Calculated properties

With r2SCAN+rVV10, we obtain for SrHfO₃ perovskite with 2 Y on Sr sites and 1 strontium vacancy per 8 f.u. (lowest arrangement found, stress-free, space group Pm) (remark: not checked against measurements) an effective coordination number of Sr of 7.5, a largest displacement of Sr from its ideal site of 0.26 Å, a mean bond length of Hf of 2.077 Å, a shortest bond of Hf of 2.015 Å, an effective coordination number of Hf of 6 and a largest displacement of Hf from its ideal site of 0.09 Å.
Calculations on vacancy-compensated monoclinic P21/c HfO₂ (6.25 cation% Sr, 3.12% of O sites vacant) with the dopants in successively filled adjacent cation layers perpendicular to [010] of the polar phase (stress-free, Hf30Sr2O62 cell) with r2SCAN+rVV10 yield an effective coordination number of Sr of 6.2, a mean bond length of Sr of 2.453 Å, an effective coordination number of Hf of 6.4, a mean bond length of Hf of 2.115 Å, an effective coordination number of O of 3.2 and a mean bond length of O of 2.119 Å.
With r2SCAN+rVV10, we obtain for monoclinic P21/c ZrO₂ with 6.25% cation-site Sr doping and 3.12% of O sites vacant for charge compensation (clamped to the polar phase's (111) plane at +2% biaxial strain, in its own lowest orientation, one quasi-random Zr30Sr2O62 cell) an effective coordination number of Sr of 5.8, a mean bond length of Sr of 2.414 Å, an effective coordination number of Zr of 6.5, a mean bond length of Zr of 2.135 Å, an effective coordination number of O of 3.3 and a mean bond length of O of 2.137 Å.
With r2SCAN+rVV10, we obtain for charge-compensated Sr-doped tetragonal Hf₀.₅Zr₀.₅O₂ (P42/nmc) with Sr on 6.25% of cation sites and vacancies on 3.12% of O sites (clamped to the polar phase's (111) plane at +2% biaxial strain, in its own lowest orientation, one quasi-random Hf15Zr15Sr2O62 cell) (remark: the tetragonal cell is distorted, and is tetragonal only on average) an effective coordination number of Sr of 7.3, a mean bond length of Sr of 2.484 Å, an effective coordination number of Hf of 6.4, a mean bond length of Hf of 2.129 Å, an effective coordination number of Zr of 6.8 and a mean bond length of Zr of 2.164 Å.
With r2SCAN+rVV10, we obtain for Na-substituted SrTiO₃ perovskite (2 Na replacing Sr, 1 O vacancy, 4-f.u. cell) (lowest arrangement found, stress-free, space group Cm) (remark: not checked against measurements) an effective coordination number of Sr of 8.6, a largest displacement of Sr from its ideal site of 0.24 Å, a mean bond length of Ti of 1.885 Å, a shortest bond of Ti of 1.758 Å, an effective coordination number of Ti of 4.6 and a largest displacement of Ti from its ideal site of 0.47 Å.
With r2SCAN+rVV10, we obtain for charge-compensated Sr-doped tetragonal HfO₂ (P42/nmc) with Sr on 3.12% of cation sites and vacancies on 1.56% of O sites (clamped to the polar phase's (001) plane at -3% biaxial strain, in its own lowest orientation, one quasi-random Hf31SrO63 cell) (remark: the tetragonal cell is distorted, and is tetragonal only on average) an effective coordination number of Sr of 7.9, a mean bond length of Sr of 2.504 Å, an effective coordination number of Hf of 6.6, a mean bond length of Hf of 2.114 Å, an effective coordination number of O of 3.4 and a mean bond length of O of 2.116 Å.
With r2SCAN+rVV10, we obtain for perovskite SrTiO3 with 3 Ba for Sr in 4 formula units (lowest arrangement found, (001) film at -3% biaxial strain, space group P4mm) (remark: not checked against measurements; for one orientation of the dopants) an effective coordination number of Sr of 11.3, a largest displacement of Sr from its ideal site of 0.21 Å, a mean bond length of Ti of 1.918 Å, a shortest bond of Ti of 1.814 Å, an effective coordination number of Ti of 5.1 and a largest displacement of Ti from its ideal site of 0.26 Å.
Calculations on polar orthorhombic (Pca21) ZrO2 with Sr on 3.12% of the cation sites and compensating vacancies on 1.56% of the O sites ((001) film at +1% biaxial strain, one quasi-random Zr31SrO63 cell) with r2SCAN+rVV10 yield an effective coordination number of Sr of 6.3, a mean bond length of Sr of 2.453 Å, an effective coordination number of Zr of 6.6, a mean bond length of Zr of 2.149 Å, an effective coordination number of O of 3.3 and a mean bond length of O of 2.151 Å.
Calculations on charge-compensated Sr-doped tetragonal Hf₀.₅Zr₀.₅O₂ (P42/nmc) with Sr on 3.12% of cation sites and vacancies on 1.56% of O sites (clamped to the polar phase's (111) plane at -1% biaxial strain, in its own lowest orientation, one quasi-random Zr16Hf15SrO63 cell) with r2SCAN+rVV10 (remark: the tetragonal cell is distorted, and is tetragonal only on average) yield an effective coordination number of Sr of 6.9, a mean bond length of Sr of 2.452 Å, an effective coordination number of Hf of 6.6, a mean bond length of Hf of 2.127 Å, an effective coordination number of Zr of 6.6 and a mean bond length of Zr of 2.146 Å.
With r2SCAN+rVV10, we obtain for perovskite SrTiO3 with 1 Ba for Sr in 4 formula units ((110) film at 0% biaxial strain, space group Pm) (remark: not checked against measurements; for one orientation of the dopants) an effective coordination number of Sr of 11.9, a largest displacement of Sr from its ideal site of 0.08 Å, a mean bond length of Ti of 1.952 Å, a shortest bond of Ti of 1.890 Å, an effective coordination number of Ti of 5.8 and a largest displacement of Ti from its ideal site of 0.11 Å.
Calculations on perovskite SrTiO3 with 3 Ba for Sr in 4 formula units (lowest arrangement found, (111) film clamped to the lattice of SrRuO3, space group Pm) with r2SCAN+rVV10 (remark: not checked against measurements; for one orientation of the dopants) yield an effective coordination number of Sr of 11.8, a largest displacement of Sr from its ideal site of 0.10 Å, a mean bond length of Ti of 1.953 Å, a shortest bond of Ti of 1.878 Å, an effective coordination number of Ti of 5.6 and a largest displacement of Ti from its ideal site of 0.14 Å.
With r2SCAN+rVV10, we obtain for anatase TiO2 with 1 Sr for Ti and 1 O vacancy in 12 formula units (lowest arrangement found, stress-free, space group P1) (remark: not checked against measurements; the anatase cell is partly reconstructed) an effective coordination number of Sr of 4.7, a largest displacement of Sr from its ideal site of 0.49 Å and a largest displacement of O from its ideal site of 1.07 Å.
Calculations on Sr/Mo co-doped tetragonal ZrO₂ (P42/nmc) with 3.12% Sr and 3.12% Mo on the cation sites (stress-free, one quasi-random Zr30SrMoO64 cell) with r2SCAN+rVV10 yield an effective coordination number of Sr of 7.9, a mean bond length of Sr of 2.427 Å, an effective coordination number of Zr of 6.6, a mean bond length of Zr of 2.152 Å, an effective coordination number of Mo of 4.0 and a mean bond length of Mo of 1.795 Å.